{"formula": "Y3TaO7 (100)/GaSb (110)", "xc": "r2SCAN+rVV10", "work of interfacial separation [J/m2]": 0.77, "shortest distance across the interface [Å]": 1.92, "potential step due to the interface dipole [eV]": -2.30}
{"formula": "C49-TiSi2 on Si(111), with segregated Ge", "xc": "r2SCAN with HSE06 band edges", "remark": "this method failed its lab check", "Schottky barrier height for electrons [eV]": 0.45, "Schottky barrier height for holes [eV]": 0.67}
{"formula": "KLuS2 (10-14)/Ga2AsP (100) [zincblende (110)] heterointerface", "xc": "r2SCAN+rVV10 with HSE06 band edges", "valence band offset (KLuS2 relative to Ga2AsP) [eV]": -1.19, "conduction band offset (KLuS2 relative to Ga2AsP) [eV]": 0.33}
{"formula": "Sr3SiO5 (101)/MgAl2C2 (10-11)", "xc": "r2SCAN+rVV10", "work of interfacial separation [J/m2]": 1.38, "shortest distance across the interface [Å]": 1.76, "potential step due to the interface dipole [eV]": -1.12}
{"formula": "a-SiO2/largely crystalline HfO2 with a mixed TaO_x–YO_x layer (50% Ta, 50% Y)", "xc": "r2SCAN with HSE06's opening", "remark": "a learned potential made the glass", "theoretical slab band-gap energy [eV]": 4.839}
{"formula": "P-6m2 WN(10-10) on Pm-3m ThTe(110)", "xc": "r2SCAN+rVV10", "work of interfacial separation [J/m2]": 2.52, "shortest distance across the interface [Å]": 2.44, "V_CPD [eV]": 2.48}
{"formula": "fluorine interstitial at the Er3Si5(0001)/Si(111) interface", "case": "1.3×10¹⁴ atoms/cm²", "xc": "DFT-r2SCAN", "remark": "an idealized interface; this method failed its lab check", "n-type Schottky barrier height [eV]": 0.08, "hole barrier height [eV]": 0.70}
{"formula": "ZnSnP2 (100)/InP (100) heterointerface, coincidence cell 2", "xc": "r2SCAN+rVV10", "remark": "not checked against measurements", "valence band offset (ZnSnP2 relative to InP) [eV]": 0.22, "conduction band offset (ZnSnP2 relative to InP) [eV]": 0.46}